Calculated properties

r²SCAN gives ZrPd6Zn5 (Cmmm) an average volume per atom of 14.7 Å^3/atom.
r²SCAN predicts that Ti4CoN2 (Cmcm) has a C44 of 122 GPa, a C55 of 142 GPa and a C66 of 156 GPa.
r²SCAN predicts that Mg2ZnGa3 (Cm) has an average net Bader charge per Mg atom of 1.55 e, an average net Bader charge per Zn atom of -0.23 e and an average net Bader charge per Ga atom of -0.96 e.
r2SCAN+rVV10 shifted to the HSE06 gap gives C26H36N2O6P2 (P-1) a n(589 nm) at 21° from the a axis of 1.57, a refractive index at 589 nm for light polarized at 52° to b of 1.72 and a principal refractive index at 589 nm (axis inclined 11° to c) of 1.72.